Calculated properties

[DFT (r2SCAN)] tetragonal YTaO4 [I-4m2, #119], neutral V_O (next to 1 Ta and 2 Y), 30-atom host supercell: mean outward NN displacement Δr around the defect = -0.036 Å, maximum host-atom displacement = 0.096 Å
[DFT (PBE)] RbAlSiO4 [P63], neutral Si vacancy, 42-atom cell: mean outward NN displacement Δr around the defect = 0.269 Å, maximum host-atom displacement = 0.445 Å
[DFT (PBEsol)] trigonal IrCo2 [P-3m1, #164], neutral V_Co, 27-atom host supercell (remark: not the ground state): mean outward NN displacement Δr around the defect = 0.000 Å, maximum host-atom displacement = 0.038 Å
[DFT (PBEsol)] tetragonal Cu2TlTe2 [I4/mmm, #139], neutral Cu_Tl, 25-atom host supercell: mean outward NN displacement Δr around the defect = 0.014 Å, maximum host-atom displacement = 0.506 Å
[DFT (PBE)] Pb5SnS4Se2 [P-1], neutral S vacancy (next to 4 Pb and 2 Sn), 24-atom cell: mean outward NN displacement Δr around the defect = -0.056 Å, maximum host-atom displacement = 0.375 Å
[DFT (LDA)] Ag2GaVTe4 [I-4], neutral Ag vacancy (site 2 of 2), 32-atom cell: mean outward NN displacement Δr around the defect = -0.206 Å, maximum host-atom displacement = 0.222 Å
[DFT (PBE)] monoclinic In2Ga4PSb5 [Pm, #6], neutral Sb_In (next to 1 P and 3 Sb), 24-atom host supercell: mean outward NN displacement Δr around the defect = 0.102 Å, maximum host-atom displacement = 0.379 Å
[DFT (PBEsol)] NbWGeSi3 [Pm], neutral Ge-on-Si antisite (next to 4 Ge, 3 Nb, 1 Si and 2 W), 24-atom cell: mean outward NN displacement Δr around the defect = 0.019 Å, maximum host-atom displacement = 0.030 Å
[PBE+D3(BJ)] rhombohedral ordered GaSe0.75S0.25 [R3m, #160], neutral V_Ga (site 3 of 4), 32-atom host supercell: mean outward NN displacement Δr around the defect = -0.606 Å, maximum host-atom displacement = 1.186 Å
[DFT (PBE)] YSc2Al3N6 [Cm], neutral Al vacancy (6-fold site), 24-atom cell: mean outward NN displacement Δr around the defect = 0.191 Å, maximum host-atom displacement = 0.677 Å
[DFT (PBEsol)] orthorhombic HfZr3CN3 [Amm2, #38], neutral V_C, 32-atom host supercell: mean outward NN displacement Δr around the defect = 0.075 Å, maximum host-atom displacement = 0.112 Å
[DFT (PBEsol)] rhombohedral ordered Cd0.5Hg0.5Te [R3m, #160], neutral V_Cd (site 2 of 2), 32-atom host supercell: mean outward NN displacement Δr around the defect = -0.275 Å, maximum host-atom displacement = 0.382 Å
[PBE+D3(BJ)] trigonal TaWS2Se2 [P3m1, #156], neutral Ta_W, 24-atom host supercell: mean outward NN displacement Δr around the defect = 0.025 Å, maximum host-atom displacement = 0.036 Å
[PBE+D3(BJ)] trigonal ordered NbWS1.5Se2.5 [P3m1, #156], neutral V_S (site 3 of 3), 36-atom host supercell: mean outward NN displacement Δr around the defect = 0.084 Å, maximum host-atom displacement = 0.142 Å
[DFT (PBE)] Ga2AlAs3 [P3m1], neutral As vacancy (next to 4 Ga), 24-atom cell: mean outward NN displacement Δr around the defect = -0.155 Å, maximum host-atom displacement = 0.550 Å
[DFT (PBE)] B2 TiZn, neutral V_Zn, 32-atom host supercell: mean outward NN displacement Δr around the defect = -0.128 Å, maximum host-atom displacement = 0.128 Å
[DFT (PBE)] trigonal K2NaCl3 [P-3m1, #164], neutral V_Cl (next to 3 K and 3 Na), biaxial ε_∥ = -1.2% in (0001) ({111} in cubic indices), 24 atoms/cell: mean outward NN displacement Δr around the defect = 0.026 Å, maximum host-atom displacement = 0.055 Å
[DFT (PBEsol)] tetragonal TlInTe5 [I-4, #82], neutral V_Te (4-fold site), 28-atom host supercell: mean outward NN displacement Δr around the defect = -0.226 Å, maximum host-atom displacement = 0.234 Å
[DFT (PBE)] monoclinic Ga5AlP3As3 [Pm, #6], neutral V_P (site 1 of 3), 24-atom host supercell: mean outward NN displacement Δr around the defect = -0.206 Å, maximum host-atom displacement = 0.468 Å
[DFT (PBEsol)] trigonal Ba3NiTa2O9 [P-3m1, #164], neutral V_O (next to 2 Ta), 30-atom host supercell: mean outward NN displacement Δr around the defect = 0.044 Å, maximum host-atom displacement = 0.097 Å
[rev-vdW-DF2] trigonal NbMoSe3Te [P3m1, #156], neutral Mo_Se (site 2 of 3), biaxially strained by +0.8% in the (0001) plane (ordered-cell indices), supercell of 24 atoms: mean outward NN displacement Δr around the defect = -0.175 Å, maximum host-atom displacement = 0.179 Å
[DFT (PBEsol)] tetragonal ordered In0.5Al0.5Sb [P-4m2, #115], neutral Sb_In, 32-atom host supercell: mean outward NN displacement Δr around the defect = 0.138 Å, maximum host-atom displacement = 0.141 Å
[DFT (PBEsol)] trigonal Si3CGe2 [P3m1, #156], neutral V_C, 24-atom host supercell: mean outward NN displacement Δr around the defect = -1.289 Å, maximum host-atom displacement = 1.289 Å
[DFT (r2SCAN)] ZrScHg6 [P-6m2], neutral Sc-on-Hg antisite (site 1 of 2), 24-atom cell: mean outward NN displacement Δr around the defect = -0.019 Å, maximum host-atom displacement = 0.205 Å
[DFT (r2SCAN)] orthorhombic NbTi3O8 [Pmm2, #25], neutral V_O (site 6 of 6), 24-atom host supercell: mean outward NN displacement Δr around the defect = 0.013 Å, maximum host-atom displacement = 0.154 Å
[DFT (PBEsol)] monoclinic ordered In0.4Ga0.4Al0.2P [Cm, #8], neutral V_P (next to 2 Ga and 2 In), 30-atom host supercell: mean outward NN displacement Δr around the defect = -0.180 Å, maximum host-atom displacement = 0.483 Å
[DFT (PBEsol)] tetragonal ordered Ge2.5Si0.5N4 [I-4, #82], neutral V_Ge (site 1 of 2), 28-atom host supercell: mean outward NN displacement Δr around the defect = 0.015 Å, maximum host-atom displacement = 0.136 Å
[DFT (PBE)] rhombohedral RuNiGe4 [R-3m, #166], neutral V_Ni, 24-atom host supercell: mean outward NN displacement Δr around the defect = -0.002 Å, maximum host-atom displacement = 0.102 Å
[rev-vdW-DF2] trigonal ordered NbWSe2.5Te1.5 [P3m1, #156], neutral Nb_W (site 2 of 2), 36-atom host supercell: mean outward NN displacement Δr around the defect = 0.035 Å, maximum host-atom displacement = 0.056 Å
[DFT (PBEsol)] hP12-WB2, neutral V_B (site 1 of 3), 48-atom host supercell: mean outward NN displacement Δr around the defect = 0.004 Å, maximum host-atom displacement = 0.065 Å
[DFT (PBE)] In2GaAlAs4 [P-42m], neutral In vacancy, 32-atom cell: mean outward NN displacement Δr around the defect = -0.279 Å, maximum host-atom displacement = 0.338 Å
[DFT (PBE)] HfSi3O8 [P2], neutral O vacancy (site 2 of 4), 24-atom cell: mean outward NN displacement Δr around the defect = -0.152 Å, maximum host-atom displacement = 0.569 Å